First-principles data

| crystal | space group | case | theory | lowest Au–S antisite pair formation energy [eV] |
|---|---|---|---|---|
| Au2TeS | Cm, no. 8 | elements: Au and S | r2SCAN meta-GGA | 1.27 |